H-terminated Si(100)-(2×1) (one H per dimer atom), etch step (*Si)2(*SiH)Si• + Cl2(g) → (*Si)2(*SiH)SiCl + Cl(g) (the dangling bond taking Cl from Cl2), 1.18 nm² slab model
functional: HSE06-D3(BJ)//r2SCAN+rVV10
remark: this method missed its lab check on barriers; its electronic state is in doubt; other bonds change too; semilocal DFT tends to lower or remove radicals' barriers
reverse barrier from the adsorbed products: 3.47 eV